DFT results

* LaRhNiSnSb (P4/nmm), (100) surface, 6.6 Å film: HSE12s+SOC (remark: doubtful) DOS near E_F (about ±0.2 eV) 0.490 states/eV per atom
* tetragonal La3Rh2C2N3 (I4/mmm), neutral missing La atom (VLa) (13-fold site), periodic cell with 50 atoms: GGA-PBEsol DOS near E_F (about ±0.4 eV) 0.269 states/eV per atom
* rock salt PuSb, (001) surface, thickness t = 12.3 Å: PBEsol+SOC theoretical band gap 0.00 eV
* trigonal ordered In0.5Ga0.5Se (P3m1), ultrathin sheet, thickness of 3 layers: r²SCAN+D3(BJ) cleaving energy 0.26 J/m2